Computed values

[DFT-PBEsol] Au6 Ga1 Hf1 [P4/mmm]: energy of formation = -0.2 eV/atom
[rSCAN] fluorite TiO2 [Fm-3m] (remark: doubtful: it includes the strain energy of another functional's geometry): energy of formation = -3.0 eV/atom; vs experimental value: TiO2 (phase not stated): formation enthalpy -939.7 kJ/mol, or -3.246 eV/atom (298.15 K)
[DFT-PBEsol] Ir1 Ni1 Zn1 Zr1 [F-43m]: energy of formation = -0.5 eV/atom
[DFT-PBEsol] Ag2 Lu1 Y3 [P4/mmm]: energy of formation = -0.2 eV/atom